Simulation summary

a-In–Ga–Zn–O with cation ratio In:Ga:Zn = 1:1:2, hydroxyl's O at interstitial H (charge +1) | HSE06 on r2SCAN geometries (remark: such values missed their lab check; a learned potential made the glass; some sites include a lasting rearrangement of the glass) | absolute value of C_Q(¹⁷O), averaged over 34 sites: 5.56 MHz | smallest absolute ¹⁷O quadrupole coupling constant C_Q among 34 sites: 2.65 MHz | unsigned ¹⁷O QCC (C_Q), max. over 34 sites: 7.83 MHz | spread (1 s.d.) in the absolute value of the nuclear quadrupole coupling constant C_Q of ¹⁷O among 34 sites: 1.20 MHz | site-averaged magnitude of C_Q for ¹⁷O coordinated to 2 In and 1 Zn (7 sites): 5.36 MHz
monoclinic ZrO2 in P21/c, substitutional Si impurity at the Zr site complexed with a substitutional Si impurity at the Zr site, charge -1, spin 1/2, about C1 symmetry, nucleus: Zr with 7 O at 2.02 to 2.29 Å, 3.26 Å from the atom with the most spin | DD-PBE0 on HSE06 geometries (remark: not checked against measurements; this charge is never the stable one) | quadrupolar coupling constant of ⁹¹Zr: 23.4 MHz
cubic Cu in Fm-3m, pair of substitutional Mn and S atoms on the Cu sublattice, 108-site supercell, pair separation 3.60 Å, lattice-site separation 3.57 Å, 4 common host neighbors | RPBE on rescaled r2SCAN geometries (remark: the same calculation in r2SCAN missed its lab check on indium's pairs in Cu and Ag) | binding energy of the complex (positive if association is favoured): -0.026 eV
Be solute at the Σ9(114)[1-10] STGB in bcc Mo, Mo substitutional site, 1.5 Å off the boundary plane, 1 solute/0.84 nm² | r2SCAN (remark: this method missed its lab check) | solute binding energy relative to a substitutional site in bulk Mo, negative if bound: -0.58 eV
one Xe atom on free-standing monolayer h-BN with a 13-atom hole (the three rings about one B) whose 9 rim atoms each carry one H, at the TS for diffusion through the layer | r2SCAN+rVV10 | distance from the midplane of the sheet: 0.01 Å | lateral offset from the center of the defect: 0.01 Å | net atomic charge of Xe from Bader analysis: 0.03 e | minimum Xe(guest)–H(sheet) distance: 2.94 Å | pore expansion (mean in-plane displacement of the nearest atoms away from the guest): 0.01 Å | max. atomic displacement (sheet): 0.19 Å
GeH4 adsorbed on α-cristobalite SiO2(101) with 4.9 F per nm², adsorbed without dissociation, 0.61/nm² | ωB97M-V//r2SCAN+rVV10 (remark: not checked against measurements) | adsorption energy (negative if bound): -0.22 eV
0.25 ML O(fcc)/Ir(111)-(2×2), Cl atom (in Cl4Ta; bonded to Ta) of reacted TaCl5 (split into Cl4Ta (on Ir and O) and Cl (on Ir)), coverage 0.98 × 10¹⁴ cm⁻² | RPBE ΔSCF on r2SCAN+rVV10 geometries (remark: not checked against measurements; other products may be lower) | ΔE_B(Cl 2p3/2) + Φ(adsorbate-free surface), relative to the average over 5 Cl bonded to Ta in gaseous TaCl5: -2.37 eV
F-43m AlSb containing 5.4×10²⁰ cm⁻³ of Cd_Al defects (3.12% of Al sites), ordered doping with neutral centers, lattice parameters constrained to undoped r2SCAN+rVV10 values, excluding spin-orbit coupling | r2SCAN (remark: not checked against measurements) | E_VBM − E_F (pristine host, rigid bands, equal hole concentration): 0.174 eV | g(E_F) of the undoped host in the rigid-band model at equal hole concentration: 4.7e+21 per eV per cm³
ZnSe, substitutional Cl impurity at the Se site complexed with a substitutional In impurity at the Zn site, charge state 0, Cs symmetry | r2SCAN (remark: the structure may be metastable in r2SCAN) | mean Cl–Zn distance over 2 neighbors of the defect Cl atom in a 64-site cell with one k-point: 2.365 Å | net integrated spin magnetization: 0 μ_B
gaseous Ru(PhEt)(C4H6), name: (butadiene)(ethylbenzene)ruthenium | G0W0@ωB97X-D3(BJ)//ωB97X-D3(BJ) (remark: not checked against measurements) | ionisation energy of occupied level 1, counted from the highest, degenerate levels grouped: 6.8 eV | ionisation energy of occupied level 2, counted from the highest, degenerate levels grouped: 7.2 eV | ionisation energy of occupied level 3, counted from the highest, degenerate levels grouped: 7.7 eV | ionisation energy of occupied level 4, counted from the highest, degenerate levels grouped: 8.0 eV | ionisation energy of occupied level 5, counted from the highest, degenerate levels grouped: 8.7 eV | ionisation energy of occupied level 6, counted from the highest, degenerate levels grouped: 10.3 eV
dangling bond on an N atom bonded to three Ga, near the Al2O3–Al0.25Ga0.75N(0001) interface, 1.0 Å into the Al0.25Ga0.75N from interface 2, the N face, (000-1), of Al0.25Ga0.75N against Al2O3, total charge 0, reaction: N-H → bare N + H on a nearby anion | r2SCAN (remark: one path at one site in one model; not checked against measurements) | forward reaction barrier: 1.75 eV | reverse barrier: 0.08 eV | reaction energy ΔE_r (E_FS − E_IS): 1.67 eV
clean Ru(0001) surface, Cl atom (bonded to 3 Ru of the surface) of the adsorbed product of the step SiCl4 → SiCl3* + Cl*, coverage 0.99 × 10¹⁴ cm⁻² | r2SCAN+rVV10 (remark: the product may have lower forms) | shortest adsorbate–surface Cl–Ru distance: 2.46 Å | d_max(Cl–Ru_surf): 2.49 Å | perpendicular height above the outermost heavy atom of the adsorbate-free substrate: 1.9 Å
zinc-blende ZnS in F-43m, Ag on Zn's site next to interstitial H, charge 0, atom: Ag with 1 H at 2.01 Å and 3 S at 2.42 Å, part of the defect | r2SCAN ΔSCF (remark: such values missed their lab check, which had only other elements) | ΔE_B(Ag 3d) relative to Ag_Zn (q = -1): 1.28 eV | initial-state contribution to the Ag 3d core-level shift relative to substitutional Ag on the Zn site in charge state -1: 1.34 eV | Ag 3d XPS shift due to final-state effects (referenced to silver substituting for zinc in the -1 charge state): -0.06 eV
WS2, struck S lattice atom, 2H polytype, 3 W bonds, 150-atom cell, 0 K, lattice relaxed with r2SCAN+rVV10, recoil direction [-1 0.24 0.76 0.03], 38° from a bond, straight path passing 0.9 Å from the S atom 3.0 Å ahead | r2SCAN molecular dynamics (remark: not checked against measurements) | stored energy of the relaxed damage for a recoil energy of 20.6 eV: 7.16 eV
gas-phase formation of SiCl3CH3 and GaH(CH3)2 from SiHCl3 and Ga(CH3)3 via ligand exchange | ωB97M-V//ωB97X-D3(BJ) (remark: not checked against measurements) | activation enthalpy at 298 K relative to the separated reactants on the singlet surface: 94.1 kJ/mol
CoCl2(10-14), ligand transfer Cl* + H(Me2amd) → Me2amd* + HCl (Me2amd = N,N'-dimethylacetamidinate), which hands Me2amd to a top Co atom (originally bonded to 5 Cl), 1.49 nm² supercell | r2SCAN+rVV10 (remark: not checked against measurements; the product has a lower form) | energy of the separated products relative to the separated reactants: 0.73 eV | desorption energy of the gaseous reaction product: 0.56 eV
bare anatase TiO2(101), Cl atom (bonded to Hf, and to Ti of the surface; one of 3 alike) of intact adsorbed HfCl4, coverage 0.86 per nm² | r2SCAN+rVV10 | r(Cl-Hf): 2.56 Å | distance from adsorbate Cl to the bonded surface Ti atom: 2.48 Å | perpendicular height above the outermost heavy atom of the adsorbate-free substrate: 1.6 Å
bare Ta(110), I atom (bonded to 4 Ta of the surface; one of 2 alike) of reacted SiH2I2 (split into SiH (on Ta), H (on Ta) and 2 × I (on Ta)), coverage 0.81 per nm² | r2SCAN+rVV10 (remark: other products may be lower) | shortest adsorbate–surface I–Ta distance: 2.85 Å | d_max(I–Ta_surf): 3.44 Å | perpendicular height above the outermost heavy atom of the adsorbate-free substrate: 2.3 Å
S-for-Ni substitution at the Si-terminated NiSi2(111) ∥ N-terminated TiN(111) CSL interface, 1 solute per 0.88 nm², 7:12 surface unit cell match, twist angle 10.9°, TiN strain -2.8% and -2.8% | RPBE (remark: not checked against measurements; an idealized interface, with no sites tried inside the TiN) | energy change on moving the solute from a substitutional site in bulk NiSi2 to the most stable segregation site: -3.05 eV
gas-phase dissociation Cu(nacnac)(NCMe) → Cu(NCMe) + nacnac, NCMe: acetonitrile, nacnac: N,N'-dimethyl-2,4-pentanediiminato | r2SCAN-D4//ωB97X-D3(BJ) (remark: not checked against measurements) | bond dissociation energy at 0 K: 4.32 eV
hexagonal WC in P-6m2, La solute, element-rich limits at μ_i = μ_i(pure element) or where a vacancy formation energy reaches zero, other compounds neglected | optB86b-vdW on r2SCAN geometries (remark: the same calculation in r2SCAN missed its lab check; may not be converged with the cell's size; this route is in doubt) | equilibrium activation energy for diffusion by the W vacancy mechanism, relative to its most stable site (W-rich limit): 9.15 eV | equilibrium E_a for W-vacancy-assisted diffusion from the ground-state site, C-rich: 8.66 eV
Pt(acac)2-based thermal ALD of platinum on platinum (111) with SiH4 as the reactant gas, doses: 10 Pa for 2 s then 100 Pa for 10 s, with 5 s purges, acac: acetylacetonate | a mean-field microkinetic model on rev-vdW-DF2 (worse than guessing on published processes) (remark: this model missed its lab check; the model has no sink for the precursor's carbon, so any that stays limits growth; saturation is unsure, as dense layers rebuild the surface; no growth of Pt, with solid Si favoured; that may be false, as this functional puts deposition too far uphill) | net number of Pt atoms deposited per unit area per cycle at 100 °C: 0.00 atoms/nm² | net number of Pt atoms deposited per unit area per cycle at 200 °C: 0.00 atoms/nm² | net number of Pt atoms deposited per unit area per cycle at 300 °C: 0.0076 atoms/nm² | net number of Pt atoms deposited per unit area per cycle at 400 °C: 0.0083 atoms/nm²
TS1 for aqueous H2O2 oxidation of the Al-As bond in the AlAs cluster Al(OH)2(H2O)-AsH2, 3 further explicit waters, etchant at 1 mol/L, multistep oxidation; at this point: Al-O forms | ωB97M-V/SMD//B3LYP-D4 | Al(central)–As(leaving) Wiberg index: 0.81 | intrinsic atomic orbital partial charge on the central aluminum atom: 1.29 e | IAO partial charge of the leaving arsenic atom: -0.31 e | Wiberg bond index of the forming Al–O bond: 0.12
trigonal V2N in P-31m, Pd diffusing by the vacancy mechanism, V-site substitutional–vacancy pair, vacancy also on the V site | RPBE on r2SCAN geometries (remark: not checked against measurements; activation energies built on it missed their lab check) | E_m (3D): 2.62 eV | highest saddle-point energy for solute jumps, relative to the most stable solute–vacancy pair: 0.83 eV